Computed values

[PBEsol+DMFT] Hf3VZn8 (space group Cm), Al substituting for Zn (site 2 of 4), 1 in 24: long-time d-shell moment in the paramagnet (maximum over sites) = 2.753 Bohr magnetons, maximum instantaneous local moment of a d shell = 3.126 Bohr magnetons
[DFT-r2SCAN] MoPt3Ni3 (space group P63/m), Pd substituting for Ni, 1 in 12: unit-cell edge length a = 7.088 Å, lattice constant c = 4.336 Å, avg. dopant–NN distance (12 neighbors) = 2.690 Å, change in cell volume per atom = 1.219 %
[DFT-PBEsol] CeSeH (space group #194), I-on-Se substitution, 1 in 8: DOS within ~0.4 eV of EF = 2.213 states/eV per atom, degree of spin polarisation around EF = 79.14 %, net spin magnetization integrated over the cell = 8.686 Bohr magnetons, largest local spin magnetic moment μ_spin = 0.861 Bohr magnetons
[r2SCAN+D3(BJ)-ATM] TaNbAgS4 (space group #156), freestanding sheet, 2 layers (remark: doubtful): E_vac − EF = 5.96 eV
[BLYP] TiZrCN (space group #160), Se-on-N substitution, 1 in 7 (remark: doubtful: it includes the strain energy of another functional's geometry): ΔE_sub = 3.75 eV
[MS0] TaNbMoMn (space group #99), (110) surface, 6.6 Å film (remark: doubtful): degree of spin polarisation around EF = -22.29 %
[r2SCAN+SOC] Sc4IrCu2Zn (space group #166), neutral Sc vacancy (8-fold site), 32-atom cell, from the pure elements (remark: doubtful: it includes the strain energy of another functional's geometry): formation enthalpy = 2.82 eV
[mBEEF] HfZr2N3 (space group #187), neutral Zr vacancy (site 3 of 3), 48-atom cell: DOS within ~0.4 eV of EF = 0.249 states/eV per atom
[DFT-r2SCAN] MnAu2Ga (space group #225): DOS within ~0.4 eV of EF = 0.347 states/eV per atom, degree of spin polarisation around EF = -21.17 %, largest local spin magnetic moment μ_spin = 4.260 Bohr magnetons
[DFT (LDA)] cobalt distannide (space group #140), Al-on-Co substitution, 1 in 8: DOS within ~0.4 eV of EF = 0.564 states/eV per atom
[DFT-r2SCAN] SrLa3Zn2 (space group #123), (101) surface, 14.5 Å film: mean distance to the closest neighbouring atom = 3.229 Å, distance between the top and bottom atomic planes of the slab = 12.78 Å, minimum nearest-neighbour distance = 3.006 Å
[DFT-r2SCAN] Y2CSe (space group #194), N-on-C substitution, 1 in 8: ΔE_sub = -2.40 eV
[DFT-PBEsol] Mg3ZnIn (space group #12), (110) surface, 8.1 Å film: E_vac − EF = 3.54 eV
[PET-OMAD-S (machine-learned potential)] Y3Sn7 (space group #65), (100) surface, 8.7 Å film: surface energy γ = 0.85 J/m2
[rVV10] MgCdZnS3 (space group Cm), Ga substituting for Cd, 25% Ga: calculated widest gap in the density of states around EF = 1.523 eV, calculated energy separation between the highest filled and lowest empty states = 0.000 eV
[r2SCAN+SOC] SrAgSi (space group #119), Zn-on-Ag substitution, 1 in 10 (remark: doubtful: it includes the strain energy of another functional's geometry): ΔE_sub = -0.24 eV